Relaxed structures from a DFT study of these cases:
- an O vacancy with 2 N in place of 2 O beside it near the interface of Al2SiO5 on GaN(0001)
- an O vacancy near the interface of Al2SiO5 on GaN(0001)

They can include metastable forms and reference structures, such as a clean host or a free molecule. Learned potentials proposed many of the starting structures, and made any amorphous part.

A periodic cell (Al30Ga75H4N77O73Si15), relaxed in HSE06:
274
Lattice="11.4785 0 0 -0.4415 11.47 0 0.5053 -0.5656 23.5528" pbc="T T T"
N 11.18 4.719 -0.002
N 4.968 6.246 0.012
N 3.573 0.895 0.057
N 0.463 1.645 0.079
N 2.7 3.941 0.111
N 8.071 5.524 0.096
N 10.28 7.826 0.095
N 7.221 8.575 0.067
N 0.972 10.109 0.08
N 9.359 10.853 0.086
Ga 8.435 0.711 0.485
Ga 5.367 1.469 0.52
Ga 7.567 3.701 0.547
Ga 4.518 4.475 0.586
Ga 1.421 5.274 0.644
Ga 9.864 5.987 0.629
Ga 6.692 6.796 0.639
Ga 3.627 7.491 0.56
Ga 5.836 9.803 0.58
Ga 2.801 10.526 0.607
Ga 2.232 2.17 0.697
Ga 10.674 2.976 0.651
Ga 0.581 8.304 0.681
Ga 8.921 9.061 0.724
Ga -0.353 11.365 0.722
N 8.451 0.67 2.487
N 5.381 1.424 2.508
N 7.584 3.717 2.534
N 2.28 2.17 2.628
N 10.672 2.958 2.607
N 4.504 4.47 2.572
N 1.418 5.268 2.601
N 9.81 6.016 2.591
N 6.713 6.782 2.604
N 3.608 7.53 2.561
N 0.551 8.307 2.615
N 8.931 9.08 2.648
N 5.832 9.855 2.55
N 2.745 10.593 2.574
N -0.364 11.359 2.646
Ga 6.699 0.163 3.173
Ga 3.629 0.902 3.202
Ga 0.515 1.681 3.245
Ga 8.893 2.446 3.176
Ga 5.823 3.205 3.177
Ga 2.744 3.972 3.196
Ga 11.131 4.744 3.214
Ga 8.032 5.497 3.192
Ga 4.936 6.258 3.181
Ga 1.875 7.035 3.24
Ga 10.258 7.796 3.232
Ga 7.141 8.568 3.204
Ga 4.066 9.312 3.183
Ga 0.989 10.096 3.233
Ga 9.329 10.882 3.217
N 6.697 0.16 5.144
N 8.9 2.447 5.149
N 3.616 0.912 5.164
N 0.523 1.681 5.195
N 5.82 3.209 5.156
N 2.735 3.968 5.162
N 11.128 4.741 5.167
N 8.03 5.499 5.167
N 4.935 6.264 5.151
N 1.859 7.038 5.187
N 10.249 7.81 5.184
N 7.136 8.57 5.161
N 4.056 9.326 5.155
N 0.974 10.104 5.183
N 9.34 10.878 5.17
Ga 11.556 -0.106 5.806
Ga 8.454 0.67 5.788
Ga 5.371 1.43 5.784
Ga 2.297 2.191 5.804
Ga 10.67 2.959 5.772
Ga 7.579 3.716 5.784
Ga 4.492 4.49 5.785
Ga 1.421 5.247 5.786
Ga 9.804 6.018 5.771
Ga 6.691 6.783 5.769
Ga 3.631 7.543 5.799
Ga 0.545 8.321 5.804
Ga 8.9 9.084 5.773
Ga 5.813 9.843 5.787
Ga 2.742 10.6 5.811
N 8.449 0.674 7.75
N 5.352 1.438 7.746
N 10.672 2.962 7.73
N 1.42 5.25 7.733
N 9.812 6.025 7.727
N 6.687 6.784 7.734
N 8.893 9.086 7.724
N 5.81 9.844 7.747
N 11.545 -0.108 7.768
N 2.289 2.192 7.772
N 7.575 3.717 7.786
N 4.48 4.494 7.758
N 3.635 7.534 7.751
N 0.558 8.336 7.753
N 2.737 10.602 7.776
Ga 11.145 4.741 8.339
Ga 8.036 5.544 8.295
Ga 10.254 7.838 8.307
Ga 6.671 0.163 8.36
Ga 3.602 0.909 8.422
Ga 0.511 1.683 8.365
Ga 8.936 2.436 8.35
Ga 5.769 3.212 8.362
Ga 2.719 3.983 8.412
Ga 4.936 6.264 8.421
Ga 1.869 7.03 8.373
Ga 7.135 8.566 8.374
Ga 4.052 9.308 8.412
Ga 0.973 10.119 8.424
Ga 9.324 10.857 8.379
N 10.267 7.855 10.228
N 6.637 0.182 10.3
N 0.473 1.693 10.308
N 11.153 4.746 10.285
N 8.062 5.531 10.28
N 1.869 7.027 10.302
N 7.13 8.541 10.328
N 9.271 10.878 10.333
N 3.593 0.918 10.389
N 8.931 2.466 10.38
N 5.787 3.235 10.377
N 2.704 3.987 10.381
N 4.958 6.238 10.395
N 4.055 9.278 10.356
N 0.957 10.156 10.414
Ga 7.577 3.748 10.578
Ga 9.864 6.076 10.752
Ga 8.371 0.676 10.927
Ga 2.223 2.187 10.947
Ga 0.55 8.318 10.881
Ga 5.806 9.837 10.935
Ga 11.479 -0.074 10.953
Ga 5.346 1.429 11
Ga 10.719 3.005 10.984
Ga 1.404 5.292 11.01
Ga 6.715 6.767 10.966
Ga 8.905 9.055 10.97
Ga 4.443 4.504 11.067
Ga 3.607 7.516 11.079
Ga 2.771 10.572 11.075
H 9.057 8.928 12.497
O 9.995 6.066 12.593
O 11.043 0.3 12.744
O 0.86 8.157 12.672
O 6.09 10.11 12.698
O 8.107 0.861 12.801
O 2.071 2.063 12.784
O 7.021 6.441 12.797
O 3.582 7.051 12.836
O 3.3 10.349 12.8
O 5.309 1.667 12.875
O 11.07 3.225 12.85
O 4.154 4.14 12.903
O 1.176 5.441 12.905
Al 11.044 4.919 13.541
Al 3.667 2.187 13.639
Al 8.576 6.051 13.596
Al 9.496 0.146 13.666
Al 0.342 1.739 13.689
Al 2.208 6.641 13.782
Al 6.693 1.255 13.917
Si 0.563 8.873 14.077
O 1.158 10.352 14.14
Si 6.483 9.945 14.208
O 8.177 10.127 14.271
Si 2.776 10.716 14.278
Si 4.259 4.726 14.441
N 9.231 4.603 14.505
Al 6.376 7 14.452
O 3.47 0.781 14.599
O 10.547 8.745 14.562
O 10.03 1.444 14.654
O 5.565 5.535 14.845
O 8.17 7.261 14.811
O 5.957 8.604 14.857
O 1.418 7.758 14.99
O 6.449 -0.208 15.086
N 7.373 2.428 15.088
Al 9.123 2.835 15.1
O 3.975 3.237 15.1
O 2.985 5.547 15.097
Al 8.981 8.789 15.228
O 0.97 1.782 15.275
O 11.342 5.66 15.341
O 3.332 9.987 15.608
Si 9.912 5.088 15.99
Al 0.495 7.019 16.351
O 10.19 3.551 16.55
Si 6.72 2.467 16.611
Al 1.177 0.854 16.671
O 5.272 1.665 16.657
O 8.935 9.568 16.717
O 0.851 10.587 16.73
Al 3.605 2.468 16.774
Al 6.173 -0.026 16.98
O 1.858 3.578 17.039
Al 2.875 5.097 17.036
O 9.447 6.21 16.988
Al 2.845 10.628 17.172
O 2.832 0.957 17.293
O 6.819 3.866 17.353
O 1.621 6.301 17.434
O 11.303 8.216 17.384
O 7.388 1.25 17.585
Al 11.698 3.206 17.582
O 4.142 3.929 17.726
O 3.96 6.598 17.709
O 6.699 6.786 17.761
Si 0.512 9.537 17.925
O 6.66 10.039 17.885
O 11.56 1.45 17.969
O 4.396 10.832 18.041
O 2.147 9.153 18.181
Si 8.285 9.741 18.16
Al 8.38 6.671 18.34
Al 2.548 7.433 18.5
Si 5.337 6.875 18.573
Al 5.665 4.055 18.651
O 9.24 -0.34 18.84
O 11.207 4.148 18.957
O 8.463 8.338 18.957
O 11.341 10.35 19.109
Al 10.796 0.315 19.185
Al 5.421 10.016 19.244
O 4.89 8.274 19.298
Al 7.58 1.574 19.372
O 9.124 2.52 19.447
O 8.76 5.27 19.368
Si 9.74 4.049 19.618
O 5.42 5.561 19.594
O 6.255 2.755 19.682
O 2.096 6.945 20.048
O 6.881 0.054 20.055
O 10.746 0.943 20.923
O 5.281 9.936 21.131
O 10.2 3.78 21.236
O 2.319 4.714 21.343
O 1.791 -0.393 21.365
O 7.693 1.892 21.38
O 1.45 2.561 21.352
O 4.624 2.606 21.431
O 9.382 7.26 21.368
O 6.336 7.445 21.373
O 2.884 8.936 21.444
O 7.952 9.82 21.384
Al 9.464 2.119 21.506
Si 6.272 2.875 21.488
O 6.702 4.428 21.542
Al 5.668 5.819 21.538
O 0.335 6.036 21.514
Si 2.39 6.348 21.509
O 4.042 6.619 21.544
O 0.192 8.656 21.476
Si 6.665 10.756 21.521
Al 0.481 4.215 21.631
Al 4.582 8.367 21.591
Al 7.91 8.104 21.701
Al 0.857 0.979 21.76
Al 3.07 3.199 21.81
Si 10.874 7.304 21.889
Si 1.499 9.564 21.857
H 4.027 0.334 22.591
H 8.531 4.977 22.63
H 9.876 10.214 22.621
N 7.138 -0.381 23.295
N 9.464 1.916 23.437
N 6.318 2.647 23.439
N 2.31 6.498 23.409
N 4.613 8.697 23.545

A periodic cell (Al30Ga75H4N77O73Si15, charge -1, net moment 1 μB), relaxed in HSE06:
274
Lattice="11.4785 0 0 -0.4415 11.47 0 0.5053 -0.5656 23.5528" pbc="T T T"
N 4.965 6.262 0.009
N 3.571 0.911 0.057
N 0.462 1.66 0.078
N 2.696 3.956 0.112
N 8.07 5.539 0.091
N 10.281 7.841 0.095
N 7.222 8.589 0.061
N 0.973 10.124 0.081
N 9.361 10.868 0.086
Ga 8.436 0.725 0.489
Ga 5.367 1.484 0.522
Ga 7.566 3.715 0.546
Ga 4.514 4.492 0.59
Ga 1.418 5.289 0.648
Ga 9.863 6.001 0.63
Ga 6.69 6.811 0.638
Ga 3.627 7.508 0.564
Ga 5.837 9.816 0.581
Ga 2.802 10.541 0.612
Ga 2.231 2.185 0.702
Ga 10.672 2.992 0.651
Ga 0.581 8.319 0.685
Ga 8.92 9.076 0.726
Ga -0.352 11.38 0.726
N 8.45 0.685 2.483
N 5.38 1.438 2.503
N 7.584 3.733 2.526
N 5.833 9.871 2.548
N 2.28 2.186 2.629
N 10.673 2.974 2.602
N 4.503 4.486 2.568
N 1.417 5.284 2.6
N 9.811 6.032 2.586
N 6.711 6.798 2.598
N 3.607 7.546 2.56
N 0.551 8.323 2.615
N 8.931 9.095 2.647
N 2.745 10.61 2.575
N -0.364 11.375 2.646
Ga 6.698 0.179 3.179
Ga 3.631 0.918 3.21
Ga 8.893 2.462 3.177
Ga 5.823 3.22 3.179
Ga 2.744 3.989 3.205
Ga 11.129 4.759 3.221
Ga 8.031 5.513 3.192
Ga 4.937 6.273 3.188
Ga 1.875 7.05 3.246
Ga 10.257 7.81 3.237
Ga 7.14 8.582 3.209
Ga 4.067 9.328 3.189
Ga 0.989 10.112 3.24
Ga 9.328 10.897 3.224
Ga 0.513 1.699 3.252
N 6.697 0.178 5.143
N 8.901 2.462 5.136
N 5.818 3.224 5.142
N 3.618 0.929 5.167
N 0.521 1.699 5.196
N 2.736 3.985 5.164
N 11.127 4.756 5.167
N 8.03 5.517 5.152
N 4.935 6.278 5.151
N 1.859 7.053 5.187
N 10.248 7.824 5.183
N 7.135 8.585 5.16
N 4.056 9.342 5.154
N 0.974 10.12 5.185
N 9.338 10.896 5.17
Ga 11.555 -0.089 5.813
Ga 8.453 0.694 5.801
Ga 5.375 1.453 5.8
Ga 2.296 2.208 5.812
Ga 10.662 2.974 5.786
Ga 7.578 3.732 5.784
Ga 4.498 4.5 5.8
Ga 1.419 5.261 5.795
Ga 9.797 6.03 5.782
Ga 6.695 6.793 5.78
Ga 3.632 7.557 5.805
Ga 0.544 8.336 5.811
Ga 8.9 9.1 5.779
Ga 5.815 9.861 5.793
Ga 2.743 10.618 5.819
N 10.661 2.978 7.733
N 7.575 3.733 7.738
N 1.421 5.264 7.737
N 9.805 6.037 7.726
N 6.69 6.794 7.732
N 8.895 9.104 7.723
N 5.811 9.861 7.747
N 11.546 -0.091 7.768
N 8.448 0.701 7.751
N 5.359 1.465 7.752
N 2.286 2.208 7.773
N 4.491 4.502 7.761
N 3.633 7.552 7.751
N 0.555 8.351 7.755
N 2.738 10.62 7.779
Ga 11.139 4.756 8.346
Ga 8.025 5.523 8.335
Ga 10.248 7.846 8.313
Ga 6.673 0.183 8.367
Ga 3.61 0.933 8.426
Ga 0.502 1.706 8.371
Ga 8.906 2.483 8.4
Ga 5.815 3.242 8.416
Ga 2.729 3.998 8.417
Ga 4.938 6.276 8.421
Ga 1.869 7.045 8.38
Ga 7.137 8.575 8.374
Ga 4.054 9.324 8.418
Ga 0.973 10.136 8.429
Ga 9.319 10.882 8.38
N 10.269 7.868 10.232
N 6.637 0.195 10.306
N 0.475 1.71 10.31
N 11.15 4.762 10.289
N 8.055 5.54 10.266
N 1.869 7.043 10.307
N 7.132 8.563 10.322
N 9.273 10.894 10.329
N 3.594 0.934 10.391
N 8.923 2.487 10.37
N 5.807 3.255 10.377
N 2.704 4.003 10.382
N 4.949 6.255 10.388
N 4.056 9.294 10.361
N 0.959 10.169 10.415
Ga 9.836 6.083 10.747
Ga 11.478 -0.057 10.946
Ga 8.378 0.715 10.913
Ga 2.223 2.204 10.944
Ga 6.722 6.771 10.935
Ga 0.547 8.331 10.883
Ga 5.812 9.855 10.937
Ga 5.355 1.471 10.987
Ga 10.692 3.015 10.978
Ga 1.398 5.302 11.007
Ga 8.906 9.072 10.964
Ga 7.596 3.784 11.054
Ga 4.466 4.5 11.051
Ga 3.612 7.525 11.081
Ga 2.776 10.592 11.072
H 9.079 8.973 12.492
O 9.973 6.075 12.594
O 11.054 0.302 12.746
O 0.857 8.174 12.677
O 6.073 10.076 12.712
O 8.107 0.834 12.802
O 2.075 2.07 12.785
O 6.982 6.507 12.779
O 3.578 7.073 12.845
O 3.288 10.376 12.804
O 5.302 1.662 12.88
O 11.075 3.232 12.852
O 4.144 4.151 12.898
O 1.166 5.457 12.906
Al 11.027 4.931 13.529
Al 8.517 5.979 13.55
Al 3.673 2.196 13.633
Al 9.503 0.137 13.659
Al 0.347 1.75 13.68
Al 2.201 6.651 13.779
Al 6.707 1.28 13.899
Si 0.562 8.88 14.085
Si 6.489 9.953 14.217
O 1.154 10.361 14.159
O 8.183 10.12 14.276
Si 2.771 10.736 14.283
Si 4.262 4.739 14.429
Al 6.37 7.023 14.434
N 9.237 4.598 14.511
O 3.454 0.802 14.615
O 10.555 8.736 14.592
O 10.025 1.435 14.656
O 5.564 5.553 14.838
O 8.169 7.217 14.786
O 5.982 8.62 14.905
O 1.424 7.769 14.998
O 6.459 -0.191 15.086
N 7.378 2.433 15.096
Al 9.127 2.836 15.084
O 3.983 3.249 15.098
O 2.986 5.554 15.096
Al 8.965 8.748 15.203
O 0.959 1.794 15.277
O 11.342 5.672 15.344
O 3.338 10.007 15.611
Si 9.913 5.096 15.986
Al 0.484 7.033 16.349
Si 6.724 2.476 16.614
O 10.191 3.559 16.555
Al 1.179 0.863 16.668
O 5.274 1.675 16.663
O 8.916 9.495 16.71
O 0.855 10.596 16.741
Al 3.608 2.476 16.761
Al 6.179 -0.017 16.971
O 1.857 3.586 17.033
Al 2.87 5.106 17.016
O 9.453 6.216 16.994
Al 2.853 10.643 17.174
O 2.833 0.97 17.297
O 6.821 3.873 17.362
O 1.618 6.307 17.427
O 11.318 8.221 17.414
O 7.388 1.259 17.595
Al 11.697 3.212 17.572
O 4.139 3.942 17.718
O 3.957 6.613 17.71
O 6.696 6.783 17.764
Si 0.527 9.548 17.937
O 6.663 10.045 17.884
O 11.563 1.456 17.97
O 4.404 10.847 18.043
O 2.162 9.164 18.184
Si 8.285 9.721 18.15
Al 8.378 6.671 18.337
Al 2.538 7.436 18.493
Al 5.656 4.068 18.647
Si 5.334 6.885 18.573
O 9.267 -0.364 18.811
O 11.212 4.147 18.959
O 8.448 8.331 18.978
O 11.369 10.364 19.127
Al 10.803 0.316 19.18
Al 5.431 10.027 19.24
O 4.901 8.286 19.302
Al 7.566 1.601 19.375
O 9.121 2.526 19.448
O 8.763 5.274 19.37
Si 9.744 4.054 19.615
O 5.41 5.571 19.596
O 6.241 2.771 19.687
O 2.094 6.961 20.047
O 6.901 0.066 20.054
O 10.743 0.95 20.92
O 5.288 9.952 21.127
O 10.2 3.789 21.235
O 2.318 4.727 21.341
O 1.793 -0.376 21.371
O 7.687 1.915 21.38
O 1.447 2.574 21.352
O 4.618 2.616 21.436
O 9.386 7.27 21.369
O 6.335 7.458 21.375
O 2.887 8.957 21.44
O 7.96 9.832 21.386
Al 9.461 2.129 21.504
Si 6.265 2.892 21.496
O 6.697 4.444 21.542
Al 5.662 5.835 21.54
O 0.336 6.049 21.512
Si 2.388 6.361 21.509
O 4.039 6.637 21.542
O 0.196 8.67 21.477
Si 6.673 10.768 21.521
Al 0.479 4.227 21.63
Al 4.583 8.384 21.588
Al 7.913 8.114 21.694
Al 0.852 0.992 21.761
Al 3.066 3.212 21.813
Si 10.876 7.318 21.892
Si 1.502 9.58 21.86
H 4.022 0.348 22.591
H 8.53 4.993 22.625
H 9.876 10.229 22.62
N 7.14 -0.366 23.293
N 9.464 1.93 23.433
N 6.314 2.663 23.438
N 2.309 6.513 23.407
N 11.684 4.168 23.547
N 4.614 8.713 23.542

A periodic cell (Al30Ga75H4N77O73Si15, charge -2), relaxed in HSE06:
274
Lattice="11.4785 0 0 -0.4415 11.47 0 0.5053 -0.5656 23.5528" pbc="T T T"
N 3.586 0.9 0.051
N 0.477 1.651 0.081
N 2.72 3.943 0.077
N 8.075 5.531 0.098
N 10.293 7.827 0.081
N 7.236 8.59 0.065
N 0.987 10.111 0.079
N 9.372 10.856 0.09
Ga 8.443 0.709 0.506
Ga 5.381 1.482 0.516
Ga 3.64 7.493 0.548
Ga 10.69 2.997 0.636
Ga 7.568 3.709 0.559
Ga 4.531 4.482 0.571
Ga 1.414 5.264 0.595
Ga 9.887 5.97 0.594
Ga 6.702 6.805 0.634
Ga 5.846 9.814 0.58
Ga 2.816 10.53 0.61
Ga 2.247 2.182 0.689
Ga 0.595 8.299 0.671
Ga 8.939 9.06 0.728
Ga -0.34 11.37 0.724
N 8.455 0.667 2.495
N 5.387 1.428 2.501
N 7.586 3.721 2.534
N 5.839 9.859 2.55
N 2.29 2.176 2.62
N 10.681 2.965 2.594
N 4.511 4.476 2.557
N 1.422 5.267 2.569
N 9.821 6.015 2.567
N 6.717 6.787 2.595
N 3.616 7.53 2.55
N 0.558 8.307 2.605
N 8.94 9.079 2.648
N 2.753 10.597 2.573
N -0.357 11.361 2.644
Ga 6.7 0.168 3.187
Ga 3.637 0.908 3.209
Ga 0.52 1.69 3.244
Ga 8.901 2.451 3.177
Ga 5.825 3.21 3.184
Ga 2.751 3.982 3.196
Ga 11.139 4.748 3.213
Ga 8.042 5.503 3.189
Ga 4.945 6.258 3.191
Ga 1.881 7.029 3.233
Ga 10.265 7.788 3.232
Ga 7.146 8.568 3.213
Ga 4.072 9.312 3.188
Ga 0.994 10.095 3.236
Ga 9.335 10.881 3.228
N 8.902 2.448 5.136
N 5.819 3.211 5.146
N 8.033 5.502 5.149
N 6.693 0.164 5.15
N 3.619 0.916 5.168
N 0.521 1.685 5.189
N 2.741 3.974 5.16
N 11.13 4.745 5.163
N 4.94 6.26 5.157
N 1.861 7.037 5.179
N 10.249 7.805 5.181
N 7.135 8.565 5.164
N 4.056 9.324 5.153
N 0.973 10.103 5.182
N 9.338 10.878 5.172
Ga 11.555 -0.102 5.813
Ga 8.453 0.68 5.805
Ga 5.374 1.445 5.815
Ga 2.294 2.197 5.812
Ga 10.663 2.962 5.79
Ga 7.58 3.72 5.795
Ga 4.503 4.483 5.82
Ga 1.422 5.247 5.798
Ga 9.794 6.012 5.793
Ga 6.701 6.771 5.8
Ga 3.634 7.538 5.811
Ga 0.543 8.317 5.814
Ga 8.901 9.081 5.785
Ga 5.814 9.841 5.798
Ga 2.742 10.601 5.82
N 10.657 2.968 7.734
N 7.575 3.716 7.741
N 1.422 5.25 7.739
N 9.792 6.017 7.735
N 8.888 9.084 7.727
N 5.803 9.835 7.749
N 11.536 -0.105 7.765
N 8.439 0.681 7.75
N 5.352 1.459 7.767
N 2.274 2.198 7.769
N 4.498 4.481 7.783
N 6.695 6.765 7.754
N 3.631 7.532 7.758
N 0.547 8.333 7.76
N 2.728 10.602 7.777
Ga 10.237 7.822 8.326
Ga 6.66 0.161 8.363
Ga 3.594 0.92 8.423
Ga 0.492 1.691 8.378
Ga 8.898 2.468 8.416
Ga 2.729 3.983 8.43
Ga 11.135 4.748 8.354
Ga 8.022 5.484 8.402
Ga 4.939 6.258 8.446
Ga 1.866 7.029 8.391
Ga 7.131 8.55 8.39
Ga 4.044 9.307 8.427
Ga 0.959 10.123 8.436
Ga 9.31 10.863 8.386
Ga 5.838 3.234 8.478
N 10.252 7.847 10.241
N 6.606 0.167 10.296
N 0.457 1.693 10.317
N 11.149 4.766 10.292
N 8.054 5.483 10.331
N 1.862 7.034 10.317
N 7.116 8.537 10.337
N 9.253 10.867 10.333
N 3.555 0.916 10.376
N 8.927 2.45 10.356
N 5.848 3.242 10.438
N 2.703 3.988 10.392
N 4.944 6.24 10.413
N 4.035 9.282 10.37
N 0.93 10.161 10.418
Ga 9.819 6.064 10.791
Ga 8.35 0.7 10.884
Ga 0.528 8.319 10.884
Ga 5.796 9.833 10.943
Ga 11.446 -0.064 10.976
Ga 5.317 1.464 10.954
Ga 2.197 2.193 10.96
Ga 10.674 3.016 10.954
Ga 1.398 5.29 11.024
Ga 6.732 6.729 10.967
Ga 8.892 9.05 10.978
Ga 4.481 4.468 11.065
Ga 3.604 7.511 11.101
Ga 2.748 10.581 11.077
Ga 7.688 3.717 11.37
H 9.047 8.954 12.509
O 9.98 6.104 12.643
O 0.795 8.178 12.674
O 5.999 10.042 12.734
O 10.966 0.298 12.774
O 7.959 0.78 12.771
O 5.123 1.575 12.83
O 1.986 2.094 12.796
O 11.029 3.31 12.821
O 7.002 6.528 12.821
O 3.197 10.352 12.822
O 4.129 4.154 12.912
O 1.187 5.463 12.918
O 3.571 7.097 12.873
Al 3.562 2.169 13.646
Al 11.046 4.975 13.582
Al 8.547 6.045 13.635
Al 9.389 0.195 13.659
Al 11.639 1.811 13.713
Al 6.496 1.179 13.848
Al 2.222 6.626 13.824
Al 8.634 3.02 14.067
Si 0.519 8.834 14.099
Si 6.437 9.924 14.235
O 1.071 10.326 14.205
O 8.133 10.138 14.3
Si 2.682 10.713 14.303
O 9.795 1.703 14.411
Si 4.276 4.702 14.445
Al 6.344 7.018 14.456
O 3.352 0.781 14.636
N 9.239 4.643 14.626
O 10.528 8.635 14.643
O 8.118 7.279 14.845
N 7.127 2.483 14.887
O 5.57 5.528 14.857
O 5.918 8.606 14.935
O 1.4 7.738 15.005
O 6.382 -0.217 15.089
O 3.94 3.218 15.102
O 3.017 5.545 15.125
O 0.794 1.763 15.291
O 11.388 5.617 15.332
Al 8.949 8.787 15.254
O 3.282 9.995 15.622
Si 9.985 5.031 16.096
Al 0.402 7.023 16.362
Si 6.785 2.504 16.503
Al 1.184 0.956 16.713
O 5.317 1.712 16.705
O 8.982 9.657 16.709
Al 3.672 2.522 16.811
O 0.864 10.68 16.806
O 9.573 6.361 16.919
Al 6.186 0.027 16.966
Al 2.926 5.159 17.025
O 10.406 3.834 17.053
O 1.954 3.602 17.156
Al 2.844 10.686 17.177
O 2.864 1.025 17.299
O 6.935 3.883 17.286
O 1.617 6.324 17.414
O 11.36 8.266 17.443
O 7.475 1.277 17.469
O 4.254 4.018 17.673
O 3.974 6.667 17.726
O 6.754 6.804 17.765
Al 0.375 3.316 17.869
O 6.691 10.091 17.87
Si 0.531 9.602 17.972
O 4.416 10.861 18.027
O 11.67 1.532 18.109
Si 8.318 9.816 18.146
O 2.168 9.218 18.228
Al 8.473 6.738 18.279
Al 2.515 7.472 18.474
Al 5.785 4.094 18.585
Si 5.38 6.909 18.567
O 9.242 -0.244 18.844
O 8.509 8.403 18.923
Al 10.816 0.385 19.222
Al 5.45 10.055 19.229
O 11.312 10.385 19.153
Al 7.67 1.562 19.276
O 8.914 5.321 19.288
O 4.973 8.309 19.309
O 9.194 2.537 19.417
O 11.442 4.084 19.445
O 6.349 2.775 19.625
O 5.48 5.58 19.57
Si 9.781 4.055 19.675
O 6.894 0.08 20.021
O 2.109 6.977 20.034
O 10.751 0.974 20.971
O 5.293 9.975 21.13
O 1.503 2.538 21.312
O 10.048 3.818 21.337
O 2.344 4.72 21.281
O 1.807 -0.387 21.37
O 7.71 1.876 21.367
O 4.661 2.639 21.366
Si 6.31 2.885 21.433
Al 0.465 4.207 21.405
O 9.396 7.295 21.355
O 6.357 7.461 21.379
O 2.909 8.958 21.438
O 7.961 9.847 21.368
O 6.74 4.439 21.513
Al 5.691 5.828 21.518
O 0.348 6.053 21.489
Si 2.406 6.349 21.483
O 4.062 6.631 21.514
O 0.212 8.668 21.473
Si 6.68 10.796 21.506
Al 9.455 2.126 21.569
Al 4.607 8.386 21.572
Al 7.925 8.132 21.707
Al 0.882 0.989 21.769
Al 3.097 3.211 21.774
Si 10.89 7.314 21.877
Si 1.52 9.571 21.858
H 4.038 0.329 22.585
H 8.539 4.96 22.632
H 9.885 10.224 22.625
N 7.152 -0.37 23.291
N 6.329 2.656 23.418
N 2.327 6.499 23.382
N 9.463 1.912 23.473
N 11.697 4.147 23.469
N 5.488 5.687 23.542
N 4.628 8.703 23.536
